Within PET-OMat-S (machine-learned potential), Zn$_{3}$MgSeTe$_{3}$ [Amm2, No. 38] is found to have a formation energy of -0.59 eV per atom.
ZrTi$_{5}$VN$_{7}$ [R3m, No. 160] was studied in PBEsol, where its formation energy equals -1.79 eV per atom.
Within r2SCAN, Co$_{4}$SiGe [Pmn2$_{1}$, No. 31] is found to have a formation energy of -0.18 eV per atom.
Within PET-OMAD-S (machine-learned potential), B8AsP3Sb4 [C2] is found to have a formation energy of 0.05 eV per atom.
Within r2SCAN, Bi$_{6}$Sc$_{3}$Y$_{5}$As$_{2}$ [R-3m, No. 166] is found to have a formation energy of -1.12 eV per atom.
Cu$_{3}$Co$_{2}$Ti$_{3}$ [P-62m, No. 189] was studied in MS1 (remark: doubtful: it includes the strain energy of another functional's geometry), where its formation energy equals -0.24 eV per atom.
VMnCsF$_{6}$ [P312, No. 149] was studied in PBEsol, where its formation energy equals -2.62 eV per atom.
AlRu$_{3}$Ti$_{4}$ [Pmmm, No. 47] was studied in r2SCAN, where its formation energy equals -0.71 eV per atom.
SnGa$_{2}$MgO$_{6}$ [R3, No. 146] was studied in HSE06 (remark: doubtful: it includes the strain energy of another functional's geometry), where its formation energy equals -2.06 eV per atom.
Within r2SCAN+D3(BJ), Zr$_{3}$S$_{2}$Te$_{4}$ [P3m1, No. 156] is found to have a formation energy of -1.32 eV per atom.
Ti$_{2}$ZnO$_{4}$ [Fd-3m, No. 227] was studied in LDA (remark: doubtful: it includes the strain energy of another functional's geometry), where its formation energy equals -2.87 eV per atom.
CrFCl$_{2}$ [Immm, No. 71] was studied in rev-vdW-DF2, where its formation energy equals -1.72 eV per atom.
Bi$_{2}$PtNiO$_{8}$ [P2/m, No. 10] was studied in r2SCAN (remark: doubtful: it includes the strain energy of another functional's geometry), where its formation energy equals -0.88 eV per atom.
Within r2SCAN, W$_{5}$Ta$_{2}$Cu [Pm, No. 6] is found to have a formation energy of 0.12 eV per atom.
Al$_{2}$Co$_{2}$IrFeTi$_{2}$ [P-4m2, No. 115] was studied in r2SCAN (remark: doubtful), where its formation energy equals -0.67 eV per atom.
Within PET-OMat-S (machine-learned potential), Ni$_{2}$Ti$_{5}$Si$_{2}$Ge$_{2}$ [P3m1, No. 156] is found to have a formation energy of -0.35 eV per atom.